Calculated properties

Compound & Symmetry & Functional & Result \\
\hline
AlGaO2Cl2 & Pmm2 & rVV10 & G_H 31.35 GPa; Young's modulus (Voigt–Reuss–Hill average) 77.63 GPa; Poisson's ratio ν_H in the Hill approximation 0.238 \\
orthorhombic AgHSe & Aem2 & PET-OMat-S+D3(BJ) (machine-learned potential) & G_H 7.46 GPa; Young's modulus (Voigt–Reuss–Hill average) 19.63 GPa; Poisson's ratio ν_H in the Hill approximation 0.315 \\
triclinic Bi3SbGe2O10 & P1 & MACE-MPA-0 (machine-learned potential) & G_H 37.34 GPa; Young's modulus (Voigt–Reuss–Hill average) 88.79 GPa; highest zone-center phonon frequency of the computed cell 756.7 cm^-1; Bi2GeO5–Sb2GeO5 mixing energy (Cmc21 endmembers as reference) -4.666 meV/atom; Poisson's ratio ν_H in the Hill approximation 0.189; longitudinal sound speed in the polycrystalline material 3.694 km/s \\
orthorhombic ordered Cd0.4Hg0.4Zn0.2Se & Imm2 & PET-OMat-S (machine-learned potential) & G_H 16.58 GPa; Young's modulus (Voigt–Reuss–Hill average) 44.26 GPa; Poisson's ratio ν_H in the Hill approximation 0.335; longitudinal sound speed in the polycrystalline material 3.273 km/s; polycrystalline transverse sound velocity 1.630 km/s; θ_D from elastic constants 177.4 K \\
orthorhombic In3Al2As2Bi3 & Imm2 & DFT-PBEsol & G_H 20.15 GPa; Young's modulus (Voigt–Reuss–Hill average) 52.68 GPa; Poisson's ratio ν_H in the Hill approximation 0.307; longitudinal sound speed in the polycrystalline material 3.415 km/s; polycrystalline transverse sound velocity 1.801 km/s; θ_D from elastic constants 190.0 K \\
tetragonal ScPd2Au & P4/mmm & PET-OMat-S (machine-learned potential) & G_H 61.51 GPa; Young's modulus (Voigt–Reuss–Hill average) 160.6 GPa; elastic tensor component C11 198.4 GPa; elastic tensor component C12 108.9 GPa; elastic tensor component C13 106.0 GPa; elastic tensor component C33 201.8 GPa \\
tetragonal CaCo2SiP & I4mm & PET-OMat-S (machine-learned potential) & G_H 82.30 GPa; Young's modulus (Voigt–Reuss–Hill average) 197.5 GPa; elastic tensor component C11 219.5 GPa; elastic tensor component C12 51.00 GPa; elastic tensor component C13 67.29 GPa; elastic tensor component C33 178.1 GPa \\
CsRbLi2Zn2O4 & C222 & DFT-PBEsol & G_H 25.94 GPa; Young's modulus (Voigt–Reuss–Hill average) 67.17 GPa; highest zone-center phonon frequency of the computed cell 543.8 cm^-1; RbLiZnO2–CsLiZnO2 mixing energy (I-4m2 endmembers as reference) 1.378 meV/atom; Poisson's ratio ν_H in the Hill approximation 0.295; longitudinal sound speed in the polycrystalline material 4.250 km/s \\
CaMg2ZnBi2N6 & P1 & DFT-PBEsol & G_H 41.23 GPa; Young's modulus (Voigt–Reuss–Hill average) 109.3 GPa; highest zone-center phonon frequency of the computed cell 653.6 cm^-1; CaMg3Bi2N6–CaZn3Bi2N6 mixing energy (P1 endmembers as reference) 5.231 meV/atom; Poisson's ratio ν_H in the Hill approximation 0.325; longitudinal sound speed in the polycrystalline material 5.136 km/s \\
hexagonal HfPd2Al & P63/mmc & PET-MAD-S 1.6 (machine-learned potential) & G_H 61.75 GPa; Young's modulus (Voigt–Reuss–Hill average) 164.0 GPa; elastic tensor component C11 250.5 GPa; elastic tensor component C12 120.5 GPa; elastic tensor component C13 103.1 GPa; elastic tensor component C33 275.5 GPa \\
monoclinic Li3GaP2O8 & C2/m & MACE-MPA-0 (machine-learned potential) & G_H 49.43 GPa; Young's modulus (Voigt–Reuss–Hill average) 125.9 GPa; Poisson's ratio ν_H in the Hill approximation 0.274; longitudinal sound speed in the polycrystalline material 6.868 km/s; polycrystalline transverse sound velocity 3.835 km/s; θ_D from elastic constants 592.0 K \\
orthorhombic ordered In0.75Ga0.25P0.75Sb0.25 & Pmm2 & PET-OMAD-S (machine-learned potential) & G_H 26.97 GPa; Young's modulus (Voigt–Reuss–Hill average) 70.22 GPa; Poisson's ratio ν_H in the Hill approximation 0.302; empirically estimated Vickers hardness 4.072 GPa; longitudinal sound speed in the polycrystalline material 4.340 km/s; polycrystalline transverse sound velocity 2.311 km/s \\
MgHgZnSe3 & P3m1 & PET-MAD-S 1.6 (machine-learned potential) & G_H 18.81 GPa; Young's modulus (Voigt–Reuss–Hill average) 50.16 GPa; elastic tensor component C11 78.20 GPa; elastic tensor component C12 37.45 GPa; elastic tensor component C13 32.62 GPa; elastic tensor component C33 90.03 GPa \\
rhombohedral SnCd3S2Se2 & R3m & PET-MAD-S 1.6 (machine-learned potential) & G_H 28.83 GPa; Young's modulus (Voigt–Reuss–Hill average) 75.51 GPa; elastic tensor component C11 102.9 GPa; elastic tensor component C12 47.35 GPa; elastic tensor component C13 48.05 GPa; elastic tensor component C33 102.4 GPa \\
rhombohedral YAgOTe & R-3m & MACE-MPA-0 (machine-learned potential) & G_H 27.06 GPa; Young's modulus (Voigt–Reuss–Hill average) 71.45 GPa; elastic tensor component C11 87.35 GPa; elastic tensor component C12 47.61 GPa; elastic tensor component C13 56.39 GPa; elastic tensor component C33 106.6 GPa \\
monoclinic CuCdAlS3 & Cm & DFT (r2SCAN) & G_H 27.86 GPa; Young's modulus (Voigt–Reuss–Hill average) 74.47 GPa; Poisson's ratio ν_H in the Hill approximation 0.337; longitudinal sound speed in the polycrystalline material 5.289 km/s; polycrystalline transverse sound velocity 2.624 km/s \\
hexagonal InGa2Sb3 & P63mc & N12 & G_H 25.42 GPa; Young's modulus (Voigt–Reuss–Hill average) 64.27 GPa; elastic tensor component C11 80.57 GPa; elastic tensor component C12 30.21 GPa; elastic tensor component C13 22.61 GPa; elastic tensor component C33 97.49 GPa \\
Hg3ZnSTe3 & Amm2 & Stillinger-Weber (force field) & G_H 14.90 GPa; Young's modulus (Voigt–Reuss–Hill average) 40.57 GPa; highest zone-center phonon frequency of the computed cell 383.7 cm^-1; Poisson's ratio ν_H in the Hill approximation 0.361; longitudinal sound speed in the polycrystalline material 3.012 km/s; polycrystalline transverse sound velocity 1.403 km/s \\
tetragonal Sr3Sc2O6 & I4/mmm & rigid-ion Morse (force field) & G_H 45.43 GPa; Young's modulus (Voigt–Reuss–Hill average) 119.2 GPa; elastic tensor component C11 188.5 GPa; elastic tensor component C12 127.3 GPa; elastic tensor component C13 46.43 GPa; elastic tensor component C33 159.6 GPa \\
orthorhombic BePbPAs & I212121 & PET-OMAD-S (machine-learned potential) & G_H 33.72 GPa; Young's modulus (Voigt–Reuss–Hill average) 85.80 GPa; Poisson's ratio ν_H in the Hill approximation 0.272; longitudinal sound speed in the polycrystalline material 4.173 km/s; polycrystalline transverse sound velocity 2.335 km/s; θ_D from elastic constants 277.8 K \\
hexagonal Mo4ZnC2P & P-6m2 & MACE-MPA-0 (machine-learned potential) & G_H 94.68 GPa; Young's modulus (Voigt–Reuss–Hill average) 246.5 GPa; elastic tensor component C11 353.8 GPa; elastic tensor component C12 151.8 GPa; elastic tensor component C13 162.7 GPa; elastic tensor component C33 236.4 GPa \\
monoclinic NbAl5 & Cm & SevenNet-l3i5 (machine-learned potential) & G_H 19.25 GPa; Young's modulus (Voigt–Reuss–Hill average) 54.01 GPa; Poisson's ratio ν_H in the Hill approximation 0.403; longitudinal sound speed in the polycrystalline material 5.555 km/s; polycrystalline transverse sound velocity 2.237 km/s; θ_D from elastic constants 296.9 K \\
monoclinic Al2B2NAs3 & Cm & MACE-MPA-0 (machine-learned potential) & G_H 22.41 GPa; Young's modulus (Voigt–Reuss–Hill average) 58.72 GPa; Poisson's ratio ν_H in the Hill approximation 0.310; longitudinal sound speed in the polycrystalline material 4.565 km/s; polycrystalline transverse sound velocity 2.394 km/s; θ_D from elastic constants 311.9 K \\
tetragonal RhPt2Sn & P4/mmm & MACE-MPA-0 (machine-learned potential) & G_H 67.98 GPa; Young's modulus (Voigt–Reuss–Hill average) 182.9 GPa; elastic tensor component C11 272.8 GPa; elastic tensor component C12 178.7 GPa; elastic tensor component C13 155.5 GPa; elastic tensor component C33 257.9 GPa \\